Within r2SCAN+SOC, Mo_Ta in monoclinic Ti3Ta2C4 [#12] (1 in every 6 substituted) is found to have a ΔE_sub of 0.88 eV.